HSE06 run on Cs4SSe in R-3m, rhombohedral finished: calculated maximum gap around the Fermi energy = 2.705 eV, calculated highest occupied to lowest unoccupied eigenvalue gap = 2.705 eV
HSE06 run on As2Te3, Cl replacing Te (Cl_{Te}) (3-fold site) in a sheet, Cl doping level: 4.76% finished: calculated maximum gap around the Fermi energy = 1.027 eV, calculated highest occupied to lowest unoccupied eigenvalue gap = 0.000 eV
MS-PBEl run on CrIn2MnO6 in P1, triclinic, S replacing O (S_{O}) (site 4 of 6), site fraction 1/18 finished: calculated maximum gap around the Fermi energy = 0.429 eV, calculated highest occupied to lowest unoccupied eigenvalue gap = 0.429 eV
HSE06 run on La2O5Sn in Pbam, orthorhombic, Bi replacing Sn (Bi_{Sn}), site fraction 1/4 (remark: doubtful: a hybrid seldom loses a moment, so this one has probably kept a false state from its start) finished: calculated maximum gap around the Fermi energy = 2.444 eV, calculated highest occupied to lowest unoccupied eigenvalue gap = 0.000 eV, total magnetization of the cell = 0.000 Bohr magnetons, largest local magnetic moment (spin contribution) = 0.000 Bohr magnetons
HSE06 run on AlAs6Ga7P2 in R3m, rhombohedral, Si replacing Ga (Si_{Ga}) (site 6 of 7), site fraction 1/21 (remark: doubtful) finished: calculated maximum gap around the Fermi energy = 1.341 eV
PBEsol run on Bi2Ti4O11 in P-1 finished: calculated maximum gap around the Fermi energy = 2.109 eV, calculated highest occupied to lowest unoccupied eigenvalue gap = 2.109 eV [expt.: Bi2Ti4O11 (monoclinic, C2/c): optical gap = 3.24 eV (powder, UV-Vis diffuse reflectance)]
PBE0 run on zinc-blende HgSe in F-43m, cubic finished: calculated maximum gap around the Fermi energy = 0.355 eV, calculated highest occupied to lowest unoccupied eigenvalue gap = 0.355 eV [expt.: band gap = 0.0 eV (zero-gap material)]
HLE17 run on Ag3NO3Se in R3c, rhombohedral, Ge replacing Se (Ge_{Se}), site fraction 1/4 finished: calculated maximum gap around the Fermi energy = 0.742 eV, calculated highest occupied to lowest unoccupied eigenvalue gap = 0.277 eV
r2SCAN+rVV10 run on Li14N6O3P2 in P-3, trigonal finished: calculated maximum gap around the Fermi energy = 4.385 eV, calculated highest occupied to lowest unoccupied eigenvalue gap = 4.385 eV
DD-r2SCANH run on alpha-OsP4, neutral P-site vacancy (V_{P}) (next to 2 Os and 2 P), 30-atom simulation cell (remark: doubtful: the moment doesn't fit the electron count, so bands are partly filled on this k-mesh) finished: calculated maximum gap around the Fermi energy = 0.210 eV, calculated highest occupied to lowest unoccupied eigenvalue gap = 0.000 eV, total magnetization of the cell = 0.500 Bohr magnetons, largest local magnetic moment (spin contribution) = 0.125 Bohr magnetons [expt.: undoped OsP4 (r, CdP4 type, P21/c): band gap = 0.4 eV (powder, 300 to 500 K, thermal gap, twice the resistivity activation energy, resistivity vs temperature)]
r2SCAN+rVV10 run on Bi2MnS4 in P-1, triclinic (remark: not the ground state) finished: calculated maximum gap around the Fermi energy = 1.161 eV, calculated highest occupied to lowest unoccupied eigenvalue gap = 1.161 eV
HSE06 run on wolframite-type O4ScTa in P2/c, monoclinic, Ag replacing Sc (Ag_{Sc}), Ag doping level: 12.5% finished: calculated maximum gap around the Fermi energy = 3.302 eV, calculated highest occupied to lowest unoccupied eigenvalue gap = 2.082 eV, total magnetization of the cell = 2 Bohr magnetons, largest local magnetic moment (spin contribution) = 0.881 Bohr magnetons